DFT results

Q: What does RPBE give for a regular Si-O bond near the interface of SiO2 on Si(001) (0.7 Å into the amorphous SiO2 from interface 1, total charge 0, reaction: among the atoms of Si-O + H2, a step that breaks H-H and forms Si-H and O-H) (remark: one path at one site in one model; a more direct path may be much lower; not checked against measurements)?
A: The forward barrier is 2.09 eV and the reverse barrier is 0.69 eV.

Task: estimate the LC-ωPBE result for an unsaturated bond on a Si atom bonded to three C atoms, close to the interface of SiO2 on 4H-SiC(11-20) (0.8 Å into the 4H-SiC from interface 2, total charge 0, reaction: Si• + H2 → Si-H + H) (remark: one path at one site in one model; the H2 is bound to the site; the same calculation in HSE06 missed its lab check).
Answer: forward barrier 0.06 eV, reverse barrier 0.11 eV and reaction energy (final less initial state) -0.05 eV

Q: What does r²SCAN give for a Si dangling bond (backed by two Si and one Ge, a model of the Pb1 centre) near the interface of SiO2 on Si0.75Ge0.25(001) strained to the silicon lattice (1.0 Å into the Si0.75Ge0.25 from interface 1, total charge 0, reaction: Si• + HF → Si-F + H) (remark: one path at one site in one model; a route with other bond changes is lower; an end point may not be fully relaxed; more than one step, with one saddle converged; the path dips below its start; not checked against measurements)?
A: The forward barrier is 1.78 eV.

Task: estimate the HSE result for an O vacancy near the interface of amorphous SiO2 on amorphous InGaZnO4 (2.2 Å into the amorphous InGaZnO4 from interface 2, total charge +2, reaction: H in the O vacancy + H on a nearby anion → the vacancy + H2) (remark: one path at one site in one model; the reactants have a lower arrangement; not checked against measurements).
Answer: forward barrier 1.13 eV and reaction energy (final less initial state) 1.03 eV